DFT results

Within rev-vdW-DF2, the band of the Mo-O stretch of O bonded to Mo and Si (mixed with the Si-O stretch of O bonded to Mo and Si; one mode per cell) at the reacting site before the step O-MoCl4* + SiH4 → O-MoHCl3* + SiH3Cl (earlier: MoCl5 binds at O-H and loses Cl as HCl) on α-cristobalite SiO2(101) with 4.9 single silanols per nm² (1.6 nm² cell) (remark: not checked against measurements) is found to have an IR intensity per cell with the field normal to the surface of 480 km/mol.